Computed values

crystal & space group & theory & E_f [eV/atom] \\
\hline
Hf3Nb2WN6 & #65 & PBEsol & -1.37 \\